Simulation summary

ScAs on AlGaAs2(001)
functional: DFT (r2SCAN)
specific interfacial energy: 0.913 J/m^2

cubic BaSe(100) on a cubic SrTe(100) substrate
functional: r²SCAN+rVV10 with HSE06 band edges
hole barrier from BaSe into SrTe: -0.869 eV
electron barrier from SrTe into BaSe: -0.400 eV

film of cubic Rh(100) on tetragonal SnO(001)
functional: r²SCAN+rVV10 with HSE06 band edges
remark: this method failed a lab check: a barrier's change between two metals on one substrate
ΦBn: 0.207 eV
ΦBp: 0.0355 eV

rhombohedral Bi₂Te₃(0001) on a tetragonal Bi₂O₂Te(103) substrate
functional: r²SCAN+rVV10 with HSE06 band edges
hole barrier from Bi₂Te₃ into Bi₂O₂Te: -0.677 eV
electron barrier from Bi₂O₂Te into Bi₂Te₃: -0.617 eV

tetragonal CaC₄O₄ in I4₁/amd
functional: hybrid DFT (HSE06)
calculated VBM–CBM gap: 5.41 eV

film of tetragonal Ta₂Si(101) on monoclinic MgWO₄(010)
functional: r²SCAN+rVV10 with HSE06 band edges
remark: this method failed a lab check: a barrier's change between two metals on one substrate
ΦBn: 0.359 eV
ΦBp: 4.45 eV

Pm-3n V3Si(100) on I4/m Nb4N5(001)
functional: r²SCAN+rVV10
separation work: 3.44 J/m^2
shortest nearest-neighbor distance across the interface: 1.94 Å
work function of V₃Si minus that of Nb₄N₅: 0.759 eV

film of cubic PrB₆(111) on rhombohedral Ba₃P₂O₈(0001)
functional: r²SCAN+rVV10 with HSE06 band edges
remark: this method failed a lab check: a barrier's change between two metals on one substrate; 4f levels left out
ΦBn: 3.42 eV
ΦBp: 3.64 eV

cubic SrO(100) on an orthorhombic GeS(001) substrate
functional: r²SCAN+rVV10 with HSE06 band edges
hole barrier from SrO into GeS: -0.250 eV
electron barrier from GeS into SrO: 2.84 eV

film of tetragonal CuGaSe₂(101) on rhombohedral Ba₂BiSbO₆(101̄4)
functional: r²SCAN+rVV10
separation work: 0.639 J/m^2
shortest nearest-neighbor distance across the interface: 1.82 Å
interface dipole Δ: 0.799 eV

La₀.₅Y₀.₅Al₀.₂₅Ga₀.₇₅O₃/LaAlO₃ heterojunction, coherently strained to (001)-oriented LaAlO₃
functional: a dielectric-dependent hybrid + SOC
remark: this method failed a lab check: barrier for electrons
electron barrier from La₀.₅Y₀.₅Al₀.₂₅Ga₀.₇₅O₃ into LaAlO₃: -0.957 eV

bilayer with CH on top of Bi₂Te₂Se
functional: r²SCAN+rVV10
E_bind: 12.8 meV/Å^2
interlayer distance: 2.96 Å
interface dipole Δ: -0.0916 eV

P-421m BaTe3(001) on F-43m AlAs(100)
functional: r²SCAN+rVV10
separation work: 1.71 J/m^2
shortest nearest-neighbor distance across the interface: 2.58 Å
interface dipole Δ: -0.560 eV

film of tetragonal TaO₂(100) on cubic MgO(100)
functional: r²SCAN+rVV10
shortest nearest-neighbor distance across the interface: 1.97 Å
interface dipole Δ: 1.45 eV

bilayer with MoSeTe on top of PtSTe
functional: r²SCAN+rVV10 with HSE06 band edges
electron barrier from PtSTe into MoSeTe: 0.272 eV

bilayer with CF on top of BiOI
functional: r²SCAN+rVV10
E_bind: 11.6 meV/Å^2
interlayer distance: 3.21 Å
interface dipole Δ: -0.0745 eV

cubic CaS(100) on an orthorhombic Cs₂Se₃(010) substrate
functional: r²SCAN+rVV10 with HSE06 band edges
hole barrier from CaS into Cs₂Se₃: -0.687 eV
electron barrier from Cs₂Se₃ into CaS: 1.07 eV

film of cubic Nb₃Al₂C(100) on hexagonal Mg(101̄0)
functional: r²SCAN+rVV10
separation work: 2.41 J/m^2
shortest nearest-neighbor distance across the interface: 2.15 Å
work function of Nb₃Al₂C minus that of Mg: 0.393 eV

PtSTe on PtS2
functional: r²SCAN+rVV10
E_bind: 15.3 meV/Å^2
interlayer distance: 3.55 Å
interface dipole Δ: -0.317 eV

cubic Sr₃BiN(110) on a rhombohedral Al₂O₃(011̄2) substrate
functional: r²SCAN+rVV10 with HSE06 band edges
hole barrier from Sr₃BiN into Al₂O₃: 4.27 eV
electron barrier from Al₂O₃ into Sr₃BiN: -3.20 eV

Rh(001)/LaAlO₃(101̄4)
functional: r²SCAN+rVV10
remark: this method failed a lab check: a work of adhesion's change between two substrates
ideal work of separation (W_sep): 1.73 J/m^2
adhesion energy Wad (capped at twice the metal's surface energy): 1.73 J/m^2
equilibrium wetting angle θeq: 116 deg

Fm-3m Ag(100) on Pnnm OsP2(101)
functional: r²SCAN+rVV10
remark: this method failed a lab check: work of separation
separation work: 2.22 J/m^2

film of tetragonal LaOF(100) on monoclinic Ga₂O₃(100), lattice match 2
functional: r²SCAN+rVV10
separation work: 0.825 J/m^2
shortest nearest-neighbor distance across the interface: 1.93 Å
interface dipole Δ: -1.35 eV

film of cubic BeTe(110) on cubic Sc₂O₃(110)
functional: r²SCAN+rVV10
separation work: 0.742 J/m^2
shortest nearest-neighbor distance across the interface: 1.51 Å
interface dipole Δ: 1.73 eV

film of cubic Al(100) on tetragonal MoB(001)
functional: r²SCAN+rVV10
separation work: 3.22 J/m^2
shortest nearest-neighbor distance across the interface: 2.22 Å
work function of Al minus that of MoB: -0.367 eV

film of orthorhombic SrSi₆N₈(100) on SnSe(010) (Cmcm), lattice match 2
functional: r²SCAN+rVV10
separation work: 0.822 J/m^2
shortest nearest-neighbor distance across the interface: 2.12 Å
interface dipole Δ: 0.205 eV

cubic CsAlO₂ in Fd3̄m
functional: an optimally tuned hybrid with spin-orbit coupling
calculated VBM–CBM gap: 7.58 eV

film of cubic TiN(100) on tetragonal Ba₂CaWO₆(110)
functional: r²SCAN+rVV10 with HSE06 band edges
remark: this method failed a lab check: a barrier's change between two metals on one substrate
ΦBn: 0.962 eV
ΦBp: 3.28 eV

P63/mmc Hf3Al3C5(0001) on I-42d AgGaS2(101)
functional: r²SCAN+rVV10
shortest nearest-neighbor distance across the interface: 2.24 Å
interface dipole Δ: -1.36 eV

TiN/CdS(0001) metal-semiconductor junction
functional: DFT (r2SCAN)
specific interfacial energy: 0.489 J/m^2

film of cubic Cs₂PtCl₆(100) on cubic Bi₄Ge₃O₁₂(100)
functional: r²SCAN+rVV10
separation work: 0.277 J/m^2
shortest nearest-neighbor distance across the interface: 2.77 Å
interface dipole Δ: -1.30 eV

film of hexagonal TaB₂(101̄2) on cubic CdTe(110)
functional: r²SCAN+rVV10 with HSE06 band edges
remark: this method failed a lab check: a barrier's change between two metals on one substrate
ΦBn: 0.0677 eV
ΦBp: 1.22 eV